Calculated properties

## Y2Pt3AuAl2 in P3m1
r2SCAN meta-GGA results
crystal density: 11.08 g/cc
average nearest-neighbour interatomic distance: 2.697 Å
unit cell dimension a: 4.356 Å
unit-cell edge length c: 9.246 Å
mean Au-site bond distance (CN = 11): 2.910 Å

## Cu$_{2}$POF$_{5}$ in Imm2
DFT (PBEsol) results
crystal density: 3.482 g/cc
average nearest-neighbour interatomic distance: 1.691 Å
unit cell dimension a: 5.929 Å
lattice parameter b: 6.071 Å
unit-cell edge length c: 7.130 Å
mean distance between the Cu site and its first-shell neighbors: 1.843 Å

## TeS in P63mc
DFT (PBEsol) results
crystal density: 3.444 g/cc
average nearest-neighbour interatomic distance: 2.612 Å
unit cell dimension a: 4.386 Å
closest interatomic contact involving tellurium: 2.612 Å

## Mg$_{5}$ZnSe in P4/mmm
r2SCAN meta-GGA results
crystal density: 2.878 g/cc
average nearest-neighbour interatomic distance: 2.963 Å
unit cell dimension a: 4.372 Å
unit-cell edge length c: 8.027 Å
mean distance between the Mg site and its first-shell neighbors: 3.013 Å

## ordered In$_{0.8}$Ga$_{0.2}$P$_{0.6}$As$_{0.4}$ in Imm2
r2SCAN meta-GGA results
crystal density: 4.996 g/cc
average nearest-neighbour interatomic distance: 2.536 Å
unit cell dimension a: 4.159 Å
lattice parameter b: 4.169 Å
unit-cell edge length c: 29.59 Å
mean As-site bond distance (CN = 4): 2.584 Å

## ZrCuGaAl in Pmmm
r2SCAN meta-GGA results
crystal density: 6.497 g/cc
average nearest-neighbour interatomic distance: 2.805 Å
unit cell dimension a: 3.967 Å
lattice parameter b: 3.968 Å
unit-cell edge length c: 4.083 Å
mean Zr-site bond distance (CN = 12): 2.833 Å

## TiMnPb in P6$_{3}$/mmc
r2SCAN meta-GGA results
remark: doubtful
crystal density: 9.089 g/cc
average nearest-neighbour interatomic distance: 2.796 Å
unit cell dimension a: 4.706 Å
unit-cell edge length c: 5.906 Å
mean Ti-site bond distance (CN = 14): 3.072 Å

## Ni$_{3}$Sb in P6$_{3}$/mmc
r2SCAN meta-GGA results
crystal density: 9.844 g/cc
average nearest-neighbour interatomic distance: 2.566 Å
unit cell dimension a: 5.234 Å
unit-cell edge length c: 4.235 Å
mean Sb-site bond distance (CN = 12): 2.621 Å

## Y$_{2}$NBr$_{3}$ in C2/m
r2SCAN meta-GGA results
crystal density: 4.436 g/cc
average nearest-neighbour interatomic distance: 2.587 Å
unit cell dimension a: 17.62 Å
lattice parameter b: 3.866 Å
unit-cell edge length c: 11.38 Å
∠(a, c) of the conventional cell: 123.5 degrees

## Zr$_{2}$TiCu$_{2}$In$_{3}$ in Amm2
r2SCAN meta-GGA results
crystal density: 7.731 g/cc
average nearest-neighbour interatomic distance: 2.739 Å
unit cell dimension a: 3.240 Å
lattice parameter b: 12.79 Å
unit-cell edge length c: 7.278 Å
mean Cu-site bond distance (CN = 11): 2.864 Å

## ordered HgTe$_{0.75}$Se$_{0.25}$ in Pm
r2SCAN+D3(BJ) results
crystal density: 8.228 g/cc
average nearest-neighbour interatomic distance: 2.696 Å
unit cell dimension a: 6.319 Å
lattice parameter b: 4.431 Å
unit-cell edge length c: 9.112 Å
∠(a, c) of the conventional cell: 90.44 degrees

## SbBiTeSe2 in Cm
r2SCAN+D3(BJ) results
crystal density: 6.754 g/cc
average nearest-neighbour interatomic distance: 2.807 Å
unit cell dimension a: 14.86 Å
lattice parameter b: 4.140 Å
unit-cell edge length c: 9.889 Å
∠(a, c) of the conventional cell: 94.92 degrees

## Ge$_{3}$SSe$_{2}$ in C2/c
r2SCAN meta-GGA results
crystal density: 5.283 g/cc
average nearest-neighbour interatomic distance: 2.714 Å
unit cell dimension a: 6.779 Å
lattice parameter b: 11.80 Å
unit-cell edge length c: 6.798 Å
∠(a, c) of the conventional cell: 109.5 degrees

## NbRuPdCu in Pmmm
r2SCAN meta-GGA results
crystal density: 10.59 g/cc
average nearest-neighbour interatomic distance: 2.610 Å
unit cell dimension a: 3.581 Å
lattice parameter b: 3.799 Å
unit-cell edge length c: 4.195 Å
mean Pd-site bond distance (CN = 12): 2.732 Å

## Si$_{3}$P$_{4}$ in Fd$\bar{3}$m
r2SCAN meta-GGA results
crystal density: 2.893 g/cc
average nearest-neighbour interatomic distance: 2.317 Å
unit cell dimension a: 9.850 Å
mean P-site bond distance (CN = 4): 2.353 Å

## RbK2TaSe4 in I-42m, No. 121
r2SCAN meta-GGA results
crystal density: 3.650 g/cc
average nearest-neighbour interatomic distance: 2.752 Å
unit cell dimension a: 8.285 Å
unit-cell edge length c: 8.756 Å
mean K–neighbor distance (4 nearest neighbors): 3.189 Å